the gas-phase reaction AlCpCl2 → AlCpCl + Cl | ωB97M-V//PBE0-D3(BJ) (remark: not checked against measurements) | reaction enthalpy at 298 K 480.6 kJ/mol
N,N'-diisopropyl-N'',N''-dimethylguanidine adsorbed on bare Cu(111), adsorbed as the whole molecule, 0.67 per square nanometre | rev-vdW-DF2 | shortest bond from adsorbate N to surface Cu 2.02 Å
neutral complex [ZnCl(OH)(H2O)2] in water, distorted tetrahedral, singlet | ωB97M-V/SMD//B3LYP-D4 with no outer waters | intrinsic atomic orbital charge on Zn 1.51 e | intrinsic atomic orbital charge on the Cl ligand -0.81 e | mean intrinsic atomic orbital charge per water ligand 0.06 e | intrinsic atomic orbital charge on the hydroxide ligand -0.83 e | intrinsic atomic orbital charge on the most positive H 0.440 e
α-cristobalite SiO2(101) slab with single (Q3) silanols at a coverage of 4.9 nm⁻², N atom (in C10H29N4Ta; bonded to C and Ta) of reacted Ta(NtBu)(NMe2)3 (turned into C10H29N4Ta (with H2 from the slab, on O)), coverage 0.61 × 10¹⁴ cm⁻² | r2SCAN ΔSCF on r2SCAN+rVV10 geometries (remark: not checked against measurements; other products may be lower) | core-level N 1s binding-energy shift (relative to N bonded to C and Ta in gaseous Ta(NtBu)(NMe2)3) 1.13 eV | initial-state part of the N 1s shift (relative to N bonded to C and Ta in gaseous Ta(NtBu)(NMe2)3) 1.60 eV | final-state (screening) part of the N 1s shift (relative to N bonded to C and Ta in gaseous Ta(NtBu)(NMe2)3) -0.47 eV
an O vacancy holding two H in amorphous In-Zn oxide (In:Zn = 1:3), mean over sites | HSE06 + transition-state theory with r2SCAN prefactors (remark: a learned potential made the glass; not checked against measurements) | log10 of the lowest-barrier hop's rate per second (charge 0, H moves among the metals, at 100 °C) 4.4 | log10 of the lowest-barrier hop's rate per second (charge 0, H moves among the metals, at 250 °C) 6.9 | log10 of the lowest-barrier hop's rate per second (charge 0, H moves among the metals, at 400 °C) 8.3
clean W(110), tricarbonyl(trimethylenemethane)ruthenium adsorbed on a full inhibitor layer of 3-hexyne (bound by hexyne → C6H9* + ½ H2; 3.4 per nm²), 1.48 nm² supercell | rev-vdW-DF2//r2SCAN+rVV10 (remark: not checked against measurements) | molecular adsorption energy (negative if bound) -0.41 eV
amorphous InGaZnO4, Zn atom (bonded to 4 O; 2.60 Å from the defect) at interstitial H (charge -1; as a hydroxyl; nearest metals Zn at 2.3 Å, Ga at 2.4 Å, Zn at 2.6 Å, Ga at 2.7 Å and Zn at 2.7 Å) | HSE06 on r2SCAN geometries (remark: such values missed their lab check; a learned potential made the glass; the structure isn't a minimum in HSE06; it may ionize in a larger cell; metals trap two of the electrons, and in HSE06 such forms are almost never as stable as charge +1; includes a lasting rearrangement of the glass) | quadrupole coupling C_Q of ⁶⁷Zn 18.2 MHz
gas-phase dissociative ionization e⁻ + MePO3H2 → CH3PO2OH + H⁺ + 2 e⁻, parent molecule: methylphosphonic acid | r2SCAN-D4//ωB97X-D3(BJ) (remark: not checked against measurements) | thermochemical threshold energy at 0 K 18.03 eV
loss of one Cl atom from adsorbed SiCl2CH3 to the surface, forming SiClCH3* and Cl*, on Si-terminated Mo3Si(110) | r2SCAN+rVV10//rev-vdW-DF2 (remark: the same calculation in rev-vdW-DF2 missed its lab check) | activation barrier from the adsorbed reactant 0.31 eV
Si(100)-(2×1), with one Cl on each dimer atom, butanethiol adsorbed, 1.18 nm² cell | r2SCAN+rVV10 | shortest distance from the molecule's H to the surface's Cl 2.86 Å
gaseous MoCl5(NHMe), name: pentachloro(methylamido)molybdenum | ωB97M-V//ωB97X-D3(BJ) | Mo 4d share of the extra electron's orbital in the relaxed anion 64 % | Cl 3p share of the extra electron's orbital in the relaxed anion 30 % | root-mean-square radius of the extra electron's orbital in the relaxed anion 1.7 Å
isolated neutral S–Re atom pair, lowest state found, referenced to the free atoms | scalar-relativistic PBE0 (remark: not checked against measurements; lacks spin-orbit coupling, which matters here) | interaction energy (1.6 Å apart) 3.168 eV | interaction energy (1.8 Å apart) -2.029 eV | interaction energy (2 Å apart) -3.813 eV